Crystal; Symmetry; Case; Method; Calculated energy gap [eV]
monoclinic Mg2TaN3 (010) surface; No. 12; 13.9 Å thin film; HSE06; 1.17
monoclinic Cd3S2Te; No. 15; -; PBEsol; 0.00
orthorhombic Ti2W10Al3Cu; No. 42; -; HSE06; 0.00
hexagonal La3RhAl3Sn2 (10-10) surface; No. 189; 6.4 Å thin film; rev-vdW-DF2; 0.00